crystal; case; functional; remark; result
bare β-Mo2N(001); "reaction SiMe3(NMe2) → C5H14NSi* + H* (by C-H scission, on the surface's metal atoms; SiMe3(NMe2) = (dimethylamino)trimethylsilane), 1.44 nm² cell, gas at 10 Pa"; transition-state theory on r2SCAN+rVV10; "this method missed its lab check on sticking probabilities; r2SCAN+rVV10's magnetism here may be an artefact; the slab has a lower form"; "Arrhenius E_a of the reaction from the adsorbed state at 250 °C 0.46 eV; log10 of the prefactor of the reaction from the adsorbed state in s⁻¹ at 250 °C 12.3; log10 of the rate constant from the adsorbed state in s⁻¹ at 250 °C 7.9; log10 of the reverse rate constant in s⁻¹ at 250 °C 2.7; log10 of the reactive sticking coefficient at 250 °C 0.0"
clean TiN(100); "reaction [C5HF6O2]* + MoO2Cl2 → Cl* + [C5HF6O2]MoO2Cl* at a full inhibitor layer of hexafluoroacetylacetone (enol) (bound by Hhfac → C5HO2F6* + ½ H2; 2.8 per nm²), less one molecule per cell,, lateral cell area: 1.78 nm²"; optB88-vdW//r2SCAN+rVV10; "not checked against measurements; in the adsorbed product the ligand only bridges to the surface; its electronic state is in doubt; other bonds change too"; energy of the adsorbed products relative to the separated reactants -3.94 eV
amorphous HfO2 with 6.7 OH per nm²; "reaction Hf(NMe2)4 → HfC8H24N4(H)* (in which the surface's O-H bond parts, with what it took from the surface in brackets; Hf(NMe2)4 = tetrakis(dimethylamido)hafnium) at a full inhibitor layer of CF3C2H4SH (bound by CF3C2H4SH + OH* → C3H4SF3* + H2O; 3.3 per nm²), 1.19 nm² cell, gas at 10 Pa"; transition-state theory on HSE06-D3(BJ)//r2SCAN+rVV10; "not checked against measurements; from a constrained structure, not a true saddle; one patch of a glass that a learned potential made; the product can fall back, so it assumes a further step that takes 1 s; with estimated vibrations"; "common logarithm of the net per-site reaction rate in s⁻¹ at 150 °C, competition from other reactions ignored -7.6; common logarithm of the net per-site reaction rate in s⁻¹ at 250 °C, competition from other reactions ignored -10.1; common logarithm of the net per-site reaction rate in s⁻¹ at 350 °C, competition from other reactions ignored -11.8"
pristine Co(0001); reaction HfCp2Cl2 → Hf(C5H5)2Cl* + Cl* (HfCp2Cl2 = dichlorobis(cyclopentadienyl)hafnium), lateral cell area: 0.84 nm²; rev-vdW-DF2//r2SCAN+rVV10; "r2SCAN+rVV10 missed its lab check on barriers; a higher saddle may lie on the way; crowded by its periodic images; the adsorbed molecule has a nearly broken bond"; activation barrier from the adsorbed state 0.12 eV
pristine Cu(111); "bis(ethylcyclopentadienyl)ruthenium adsorbed on a full inhibitor layer of butyl(dimethylamino)dimethylsilane (bound by SiMe2(nBu)(NMe2) → SiC8H20N* + ½ H2; 1.3 per nm²), less one molecule per cell,, 1.48 nm² supercell, gas pressure 10 Pa"; transition-state theory on optB88-vdW//r2SCAN+rVV10; "not checked against measurements; with estimated vibrations"; log₁₀ of the equilibrium fractional surface coverage of the undissociated molecule at 250 °C, reactions excluded -3.3
amorphous Si3N4 with 4.3 NH2 and 4.3 NH per nm², carrying the product of RuCpEt(CO)2 → RuC9H10O2* (with new covalent bonds); reaction Ru(C5H5)Et(CO)2* + H2 → RuH(C5H5)(CO)2* + C2H6, 1.16 nm² supercell, gas pressure 10 Pa; transition-state theory on ωB97M-V//r2SCAN+rVV10; "not checked against measurements; a higher saddle may lie on the way; an approximate top, which may be no true saddle; its edge-sharing tetrahedra may be unusually reactive; one patch of a glass that a learned potential made; the adsorbed and transition states count from slightly different forms of the surface; the reference surface relaxed to a lower form; the slab has a lower form; with estimated vibrations"; log10 of the rate constant from the adsorbed state in s⁻¹ at 250 °C -9.1
a-SiO2 with a surface OH coverage of 4.1 per nm²; "reaction [C6H6O3P]* + Ru(tmm)(CO)3 → [C6H6O3P]Ru(tmm)(CO)2* + CO (Ru(tmm)(CO)3 = tricarbonyl(trimethylenemethane)ruthenium) at a full inhibitor layer of phenylphosphonic acid (bound by PhPO3H2 + OH* → PC6H6O3* + H2O; 3.4 per nm²), less one molecule per cell,, 1.45 nm² supercell, gas pressure 10 Pa"; transition-state theory on r2SCAN+rVV10; "not checked against measurements; an unconfirmed saddle; one patch of a glass that a learned potential made; the slab has a lower form; with estimated vibrations"; "Arrhenius E_a of the reaction from the adsorbed state at 250 °C 1.70 eV; log10 of the prefactor of the reaction from the adsorbed state in s⁻¹ at 250 °C 13.2; log10 of the rate constant from the adsorbed state in s⁻¹ at 250 °C -3.2; log10 of the reverse rate constant in s⁻¹ at 250 °C 8.9; log10 of the reactive sticking coefficient at 250 °C -14.0"
pristine Ru(0001); "reaction Ru(tmm)(CO)3 → Ru(tmm)(CO)2* + CO* (Ru(tmm)(CO)3 = tricarbonyl(trimethylenemethane)ruthenium) at a full inhibitor layer of 1,3-diisopropylimidazol-2-ylidene (bound by IiPr → C9H15N2* + ½ H2; 1.9 per nm²), 1.57 nm² supercell, gas pressure 10 Pa"; transition-state theory on optB88-vdW//r2SCAN+rVV10; "not checked against measurements; a higher saddle may lie on the way; a spectator ligand has slipped on or left its metal; from a constrained structure, not a true saddle; the inhibitors move aside, over an unknown barrier; with estimated vibrations"; log10 of the rate constant from the adsorbed state in s⁻¹ at 250 °C -6.3